First-principles data

- GeSi₃Sn₄ in Pmm2, no. 25: DFT (PBE) formation energy from the elements 0.13 eV atom⁻¹